## interstitial B near the interface of HfO2/SiO2 on Si(001) (model 2), 0.0 Å into the amorphous SiO2 from interface 3, the second interface of SiO2 with HfO2, bonded to 2 O at charge +3, bonded to 2 Hf + 1 O at charge -1
DFT-HSE06 results
remark: one site in one model; one charge is only metastable; includes a wider rearrangement of the stack; the defect moves or rebonds away from this site; not converged with the cell's size; its depth differs with its charge; this method missed its lab check; includes rebonding
vertical level above valence band of Si (charge +2 to +1): 1.70 eV
relaxation energy after the vertical transition (charge +2 to +1): 3.42 eV
mass-weighted displacement ΔQ between the charge states (+2/+1): 25.0 amu^½ Å

## reactant complex of the gas-phase oxidative addition Ir(hfac)(CO) + N2H4 → Ir(hfac)(NH2)2(CO), singlet; hfac: hexafluoroacetylacetonate
ωB97X-D3(BJ) results
entropy at 298 K and 1 bar relative to the separated reactants: -167.4 J/(mol K)
total Hirshfeld charge on the first reactant's atoms: -0.32 e

## a-InGaZnO4 functionalized with OH at 6.9 groups/nm², Si atom (bonded to 2 H and 2 N, and to O of the surface) of intact adsorbed SiH2(NEt2)2, coverage 0.43 per nm²
r²SCAN ΔSCF on r²SCAN+rVV10 geometries results
remark: its lab check passed, but had no case like this; one small patch, and a learned potential made the glass; the surface is metastable, as it has a lower form; at best metastable, as a reacted form is lower; a bond of the surface opens
core-level Si 2p3/2 binding energy (from the vacuum level of the adsorbate-free surface, calibrated to one measured line): 105.29 eV

## W (space group Pm-3n), C trapped at a vacancy, the lowest of the inequivalent W sites, C next to 6 W, including the vacancy's formation, C taken from CH4 with release of H2
r²SCAN+rVV10 on rescaled r²SCAN geometries results
remark: not checked against measurements
solution energy (without zero-point energy): 5.18 eV
solution energy (with zero-point energy from r2SCAN): 4.58 eV

## the aqueous cleavage of the Si-Si bond of SiF2-Si on an edge of a ten-atom cage cut from silicon and capped with H, as on a (100) face (a cluster model of silicon) by NH2O⁻, 3 further explicit waters, etchant at 1 mol/L, associative path
ωB97M-V/SMD//B3LYP-D4 results
remark: this method missed its lab check
Gibbs energy of the first intermediate relative to the separated reactants (adduct, 25 °C): -52.5 kJ/mol
Gibbs energy of the second transition state relative to the separated reactants (Si-O forms, 25 °C): -20.9 kJ/mol
Gibbs energy of the second intermediate relative to the separated reactants (adduct, 25 °C): -28.0 kJ/mol
Gibbs energy of the third intermediate relative to the separated reactants (adduct, 25 °C): -52.5 kJ/mol
Gibbs energy of the fourth intermediate relative to the separated reactants (with the bond broken and a new group on the center, 25 °C): -61.1 kJ/mol
Gibbs energy of the fifth transition state relative to the separated reactants (H transfer, 25 °C): -53.5 kJ/mol

## *RhCl3 → *RhCl2 + *Cl on Rh(111) predosed with hydrogen to 11.9 atoms nm⁻², 1.01 nm² cell
RPBE//rev-vdW-DF2 results
remark: the clean surface's value is doubtful
energy of the transition state less that on the clean surface, both relative to the gas: 1.07 eV

## N substituting for O near the a-HfO2/a-InGaZn4O7 interface, 2.9 Å into the amorphous InGaZn4O7 from interface 2, at a site bonded to 1 Ga + 3 Zn
DFT-HSE06 results
remark: one site in one model; its depth differs with its charge
net spin moment (charge state +5): 0.00 μB
length of the N atom's shortest bond, to O (charge state +5): 1.220 Å
intrinsic atomic orbital (IAO) charge of the N atom (charge state +5): 0.31 e

## second transition state in the aqueous cleavage of the Si-N bond of Si(NH2)2(OH)-NHSiH3 (a cluster model of silicon nitride) by HF with acetic acid, 3 further explicit waters, etchant at 1 mol/L, its parts already together, associative path; at this point: H transfer
B3LYP-D4/C-PCM results
magnitude of the imaginary frequency: 769 cm-1

## TiAlN2 (space group I41/amd, No. 141), Rh on the N site, an ordered alloy
PBEsol on r²SCAN geometries results
remark: not checked against measurements
solution energy (against bulk Rh and N2): 7.97 eV

## the aqueous half-reaction [Ce(C6H5O7)(H2O)5]⁺ + H2O + e⁻ ⇌ [Ce(C6H5O7)(H2O)6], ligand, in any protonation state: citrate
PBE0-D3(BJ)/SMD//B3LYP-D4 with no outer waters and a literature proton hydration energy results
remark: the same calculation in ωB97M-V/SMD missed its lab check; the method's mean absolute error on like measurements is 0.38 V
standard reduction potential vs SHE: 1.28 V

## gallium monoarsenide (space group F-43m, No. 216), O_i at the 30° Ga-core Shockley partial, Burgers vector 1/6⟨112⟩, line along ⟨110⟩, glide plane (111), core structure: glide set, with its core atoms paired along the line, one defect per 16.0 Å of line
dielectric-dependent r²SCAN hybrid on r²SCAN geometries results
remark: the same calculation in r2SCAN missed its lab check in Si
binding energy to the dislocation (positive if they attract, charge 0): 1.47 eV

## initially bare CoSi2(111), ending in a Si-Co-Si trilayer, after adsorbing 16.4 Cl per nm², reaction HCl(g) → Cl(surface) + 1/2 H2(g), 1.10 nm² cell
RPBE//r²SCAN+rVV10 results
remark: not checked against measurements; a rebuilt layer, which a real surface needn't reach; r2SCAN+rVV10's magnetism here may be an artefact
mean reaction energy (from zero up to this coverage): -0.25 eV

## gallium monophosphide, N on the P site next to O on the P site, charge -1, C1 symmetry, local vibrational mode: the highest of 5
DFT-r2SCAN results
remark: the cell may be too small
isotope shift of the harmonic wavenumber (¹⁸O in place of ¹⁶O at the defect's O): -0.7 cm-1
isotope shift of the harmonic wavenumber (¹⁵N in place of ¹⁴N at the defect's N): -18.2 cm-1

## o-hafnium(IV) oxide (space group Pca21, No. 29), C on the O site next to C on the O site, charge -1, spin 1/2, on the O site with 4 Hf at a mean 2.18 Å and the O site with 4 Hf at a mean 2.18 Å, about C1 symmetry, nucleus: Hf with 6 O at 2.05 to 2.27 Å and 1 C at 2.33 Å, 3.56 Å from the atom with the most spin
r²SCAN on HSE06 geometries results
remark: hardly checked against measurements for such a metal; the electron may be partly the host's own; the orbital term is left out, and may be large; the isotropic part lacks core polarization
isotropic ¹⁷⁷Hf hyperfine coupling a: 73.1 MHz
axial ¹⁷⁷Hf hyperfine coupling b (A∥ = a + 2b): 3.78 MHz

## monoclinic zirconium(IV) oxide (space group P21/c, No. 14), Nb on the Zr site next to F in an interstitial position, charge -1, spin 1/2, about C1 symmetry, nucleus: Zr with 7 O at 2.06 to 2.24 Å, 3.42 Å from the atom with the most spin
DFT-HSE06 results
remark: not checked against measurements
quadrupole coupling eQVzz/h of ⁹¹Zr: -25.8 MHz
field-gradient asymmetry η: 0.27

## the reaction AlF2I* → AlFI* + F* on Al-terminated Ni2Al3(10-11)
rev-vdW-DF2 results
remark: this method puts whole depositions too far uphill
reaction energy (each species adsorbed separately): 0.32 eV

## the product complex of the gas-phase protolysis MoH3Cl2 + H2 → MoH4Cl + HCl, doublet
PW6B95-D3(BJ)//ωB97X-D3(BJ) results
remark: not checked against measurements
enthalpy at 298 K relative to the separated reactants: 114.0 kJ/mol

## [Zn(NO3)3(H2O)3]⁻ dissolved in water, octahedral, singlet, ligand bound by 3 O; ligand, in any protonation state: nitrate
ωB97M-V/SMD//B3LYP-D4 with 12 explicit outer waters results
total intrinsic atomic orbital charge on the outer waters: -0.10 e

## initially clean monoclinic WO3(001) with 1.8 × 10¹⁴ O atoms per cm² replaced, each by 2 Br atoms, 1.08 nm² cell
r²SCAN+rVV10 results
number of broken back bonds in the cell: 0

## amorphous multicomponent oxide with In, Ga and Zn cations in a mole ratio of 3:1:2, O atom (neighbours Zn at 1.95 Å (which has 4 O), In at 2.13 Å (5 O), In at 2.16 Å (5 O), In at 2.17 Å (6 O); 2.59 Å from the defect) at an O vacancy (charge 0; the missing O was bonded to 4 In; nearest metals In at 2.0 Å, In at 2.1 Å, In at 2.2 Å, In at 2.6 Å and Ga at 3.5 Å)
r²SCAN with half a core hole results
remark: such values missed their lab check; a learned potential made the glass; includes a lasting rearrangement of the glass
shift of the onset of the O K-edge absorption (relative to the same atom without the defect): -0.53 eV
shift of the centroid of the O K-edge absorption (relative to the same atom without the defect): -0.09 eV

## clean (110) surface of molybdenum, F atom (bonded to Ti) of intact adsorbed TiF4, coverage 0.89 per nm²
r²SCAN+rVV10 results
bond length F-Ti: 1.77 Å
height above the adsorbate-free surface's top heavy atom: 3.5 Å

## a-InZnO (In:Zn = 5:1), In atom (bonded to 5 O; 3.84 Å from the defect) at interstitial H (charge -1; as H on metal; nearest metals In at 1.8 Å, In at 1.9 Å, In at 3.0 Å, In at 3.5 Å and Zn at 3.6 Å)
DFT-r2SCAN results
remark: such values missed their lab check, which had only other elements; a learned potential made the glass; usually not the lowest form at this charge; the sign means little, as η is near 1
quadrupole coupling C_Q of ¹¹⁵In: 202 MHz
field-gradient asymmetry η: 0.96

## beta-gallium sesquioxide (space group C2/m, No. 12), Be on the Ga site, charge +1, spin 1, on the Ga site with 4 O at a mean 1.84 Å, about C1 symmetry, nucleus: Ga with 6 O at 1.91 to 2.13 Å, 4.25 Å from the atom with the most spin
DD-PBE0 on HSE06 geometries results
remark: a lower, rearranged state exists
quadrupole coupling eQVzz/h of ⁶⁹Ga: 17.3 MHz
net spin on the atom (in its Voronoi cell): -0.005 electrons

## ordered Hf0.5Zr0.5O2 (space group Pc, No. 7), O interstitial, net spin 1 μB at charge -1 and 0 μB at charge -2
DD-r²SCAN results
remark: one charge is never the lowest (negative U); such values missed their lab check
emission width at 0 K (electron capture at charge -1): 0.67 eV